Simulation summary

Calculations on Nb2VN3 (P-6m2) (at 16 GPa) with PET-OMAD-S (machine-learned potential) yield a cell volume per atom of 9.5 Å^3/atom.
With HSE06@PBE, we obtain for ordered InSe0.5S0.5 (P-3m1, #164) (+1% biaxial strain in the (0001) plane) a computed minimum vertical band gap of 1.079 eV.
With PBE, we obtain for VMnAg5 (Cm, #8) (+2.25% shear strain between [010] and [001]) (remark: not the ground state) a density of states within about 0.2 eV of the Fermi energy of 0.753 states/eV per atom, a spin polarisation in the vicinity of the Fermi level of 48.45 % and a highest spin magnetic moment among all atomic sites of 4.117 μB.
Calculations on Sr3HfTi2O9 (P4/mmm, #123) (+1% biaxial strain in the (100) plane, other dimensions held) with SevenNet-0 (machine-learned potential) yield a strain energy of 3.135 meV atom⁻¹ and an average in-plane stress (σxx + σyy)/2 (tensile > 0) of 3.782 GPa.
With r2SCAN+rVV10, we obtain for CsFeS2 (Immm) (remark: doubtful) a CBM effective mass of 4.64 m_0.
Calculations on AgCuAl2 (Cm, #8) with PBE yield a unit-cell edge length a of 9.062 Å, a unit-cell edge length b of 3.019 Å, a unit-cell edge length c of 4.582 Å, a mass per unit volume of 6.077 g/cm3, an average distance from each atom to its closest neighbor of 2.657 Å and a cell angle beta (conventional cell) of 100.6 degrees.
With PET-OMat-S (machine-learned potential), we obtain for Sc2GaAlN4 (Cm) a GH of 121.3 GPa, a VRH Young's modulus of 302.4 GPa, a ν_VRH of 0.246, a longitudinal acoustic velocity (polycrystalline average) of 8.632 km s⁻¹, a polycrystalline transverse sound velocity of 5.010 km s⁻¹ and a Debye temperature from elastic wave velocities of 757.8 K.
Calculations on GeSi5 (I-4m2, #119) (-2.25% biaxial strain in the (001) plane) with SevenNet-0 (machine-learned potential) yield a lowest optical phonon frequency at Γ (imaginary shown as negative) of 123.1 cm⁻¹.
Calculations on Ga2AlPAs2 (I-4m2, #119) (+1% biaxial strain in the (001) plane) with PET-MAD-S 1.6 (machine-learned potential) yield a cell volume per atom of 22.2 Å^3/atom.
Calculations on ordered Hf0.25Zr0.75O2 (P2, #3) with MACE-MPA-0 (machine-learned potential) yield a bulk elastic modulus of 155 GPa.
Calculations on a sheet of MnBiScTe4 with RPBE (remark: doubtful) yield an IP of 5.31 eV.
With r²SCAN, we obtain for Au2S (gold(I) sulfide) (Pn-3m, #224) (at 3 GPa) a computed minimum vertical band gap of 2.278 eV.
Calculations on RuRhAl2 (P4/mmm, #123) with PBEsol yield a unit-cell edge length a of 4.194 Å, a unit-cell edge length c of 2.983 Å, a mass per unit volume of 8.164 g/cm3 and an average distance from each atom to its closest neighbor of 2.573 Å.
Calculations on Hf2ZrGeSi2N8 (C2) (+2% uniaxial strain along [010], other dimensions held) with PBEsol (remark: doubtful) yield a hole effective mass mh* harmonically averaged over directions of 1.444 m_0.
With r2SCAN+D3(BJ), we obtain for ordered Ti0.5Zr0.5S2 (P-3m1, #164) (-2.4% biaxial strain in the (0001) plane) a unit-cell edge length a of 3.463 Å, a unit-cell edge length c of 23.22 Å, a mass per unit volume of 3.682 g/cm3, an average distance from each atom to its closest neighbor of 2.475 Å, a minimum first-shell distance around Zr of 2.520 Å and a first-shell Zr bond distance (max.) of 2.520 Å.
Calculations on Ba2ZrTiO6 (P4mm) (-3% biaxial strain in the (110) plane, other dimensions held) with PET-OMAD-S (machine-learned potential) yield a strain energy of 28.33 meV atom⁻¹ and an average in-plane stress (σxx + σyy)/2 (tensile > 0) of -12.05 GPa.